First-principles data

Crystal; Space group; Functional; Result
Na3In3Se4S2; C2/m, monoclinic; DFT-PBEsol; "shear modulus (Hill average) 22.98 GPa; Young's modulus (Hill average) 58.70 GPa; highest zone-centre vibration of the computed cell 246.7 cm⁻¹; energy of mixing from NaInSe2 and NaInS2 in the P-3m1 structure 5.334 meV/atom; Poisson's ratio (Hill average) 0.277; longitudinal speed of sound in a polycrystal 3.941 km/s"
CdHg3Te3Se; Cm, monoclinic; PET-OMat-S (machine-learned potential); "shear modulus (Hill average) 14.09 GPa; Young's modulus (Hill average) 37.39 GPa; highest zone-centre vibration of the computed cell 157.2 cm⁻¹; energy of mixing from CdHg3Se4 and CdHg3Te4 in the I-42m structure 3.337 meV/atom; Poisson's ratio (Hill average) 0.327; longitudinal speed of sound in a polycrystal 2.809 km/s"
SrAgIn2Sn; I4mm; SevenNet-0 (machine-learned potential); "shear modulus (Hill average) 6.81 GPa; Young's modulus (Hill average) 19.27 GPa; elastic constant C11 43.73 GPa; elastic constant C12 33.15 GPa; elastic constant C13 34.08 GPa; elastic constant C33 56.86 GPa"
Ti3PtS4Se2Te2; P1, triclinic; r²SCAN+D3(BJ); "shear modulus (Hill average) 20.39 GPa; Young's modulus (Hill average) 50.94 GPa; Poisson's ratio (Hill average) 0.249"
InAlB2SbP3; Pmm2, orthorhombic; PET-MAD-S 1.6 (machine-learned potential); "shear modulus (Hill average) 50.84 GPa; Young's modulus (Hill average) 128.9 GPa; highest zone-centre vibration of the computed cell 665.5 cm⁻¹; energy of mixing from InAlB2P4 and InAlB2Sb4 in the Pmm2 structure 27.75 meV/atom; Poisson's ratio (Hill average) 0.268; Vickers hardness (empirical estimate) 7.677 GPa"
ordered Hg0.5Zn0.5S; P3m1, trigonal; PET-OMAD-S (machine-learned potential); "shear modulus (Hill average) 22.01 GPa; Young's modulus (Hill average) 59.31 GPa; elastic constant C11 88.59 GPa; elastic constant C12 49.13 GPa; elastic constant C13 47.09 GPa; elastic constant C33 124.9 GPa"
Cu3Al2GaS6; C2/m; DFT-PBEsol; "shear modulus (Hill average) 23.41 GPa; Young's modulus (Hill average) 64.04 GPa; highest zone-centre vibration of the computed cell 465.3 cm⁻¹; energy of mixing from CuGaS2 and CuAlS2 in the R-3m structure 1.218 meV/atom; Poisson's ratio (Hill average) 0.368; longitudinal speed of sound in a polycrystal 5.434 km/s"
BeCd3SeTe3; Amm2; MACE-MPA-0 (machine-learned potential); "shear modulus (Hill average) 15.69 GPa; Young's modulus (Hill average) 41.98 GPa; highest zone-centre vibration of the computed cell 431.9 cm⁻¹; Poisson's ratio (Hill average) 0.338; longitudinal speed of sound in a polycrystal 3.445 km/s; transverse speed of sound in a polycrystal 1.705 km/s"
TaReMoP3; Cm, monoclinic; PET-MAD-S 1.6 (machine-learned potential); "shear modulus (Hill average) 114.0 GPa; Young's modulus (Hill average) 289.5 GPa; Poisson's ratio (Hill average) 0.269; longitudinal speed of sound in a polycrystal 5.867 km/s; transverse speed of sound in a polycrystal 3.296 km/s; elastic Debye temperature 446.2 K"
ZrSSe; Pnma, orthorhombic; DFT (r2SCAN); "shear modulus (Hill average) 35.59 GPa; Young's modulus (Hill average) 92.68 GPa; Poisson's ratio (Hill average) 0.302; longitudinal speed of sound in a polycrystal 4.954 km/s; transverse speed of sound in a polycrystal 2.639 km/s"
stannite Cu2CdSnSe4; I-42m; DFT-PBEsol; "shear modulus (Hill average) 21.32 GPa; Young's modulus (Hill average) 57.41 GPa; elastic constant C11 79.62 GPa; elastic constant C12 54.91 GPa; elastic constant C13 53.41 GPa; elastic constant C33 78.71 GPa"
AuIn3As2Te2; P-4m2, tetragonal; DFT-PBEsol; "shear modulus (Hill average) 18.64 GPa; Young's modulus (Hill average) 50.01 GPa; elastic constant C11 78.92 GPa; elastic constant C12 33.72 GPa; elastic constant C13 44.41 GPa; elastic constant C33 69.33 GPa"
CsKPdH2; I4mm; PET-OMAD-S (machine-learned potential); "shear modulus (Hill average) 3.92 GPa; Young's modulus (Hill average) 10.38 GPa; elastic constant C11 22.33 GPa; elastic constant C12 13.96 GPa; elastic constant C13 8.26 GPa; elastic constant C33 7.25 GPa"
W2VC3; Cm, monoclinic; PET-OMat-S (machine-learned potential); "shear modulus (Hill average) 231.1 GPa; Young's modulus (Hill average) 567.5 GPa; Poisson's ratio (Hill average) 0.228; longitudinal speed of sound in a polycrystal 7.267 km/s; transverse speed of sound in a polycrystal 4.315 km/s; elastic Debye temperature 657.3 K"
CsLuTeSe; R3m, rhombohedral; PET-MAD-S 1.6 (machine-learned potential); "shear modulus (Hill average) 22.97 GPa; Young's modulus (Hill average) 56.30 GPa; elastic constant C11 60.32 GPa; elastic constant C12 17.78 GPa; elastic constant C13 16.07 GPa; elastic constant C33 91.76 GPa"
Ba3Be3AsP2H3; R3, rhombohedral; PET-OMAD-S (machine-learned potential); "shear modulus (Hill average) 44.70 GPa; Young's modulus (Hill average) 107.2 GPa; highest zone-centre vibration of the computed cell 1492 cm⁻¹; energy of mixing from BaBePH and BaBeAsH in the P3m1 structure -0.528 meV/atom; Poisson's ratio (Hill average) 0.200; longitudinal speed of sound in a polycrystal 5.050 km/s"